Simulation summary

## hexagonal Cu2 Se1 Te1 (P-6m2)
MACE-MPA-0 (machine-learned potential) results
remark: doubtful: it relaxed to a cell whose proportions differ from the given one's by over 8%
bulk modulus K: 75 GPa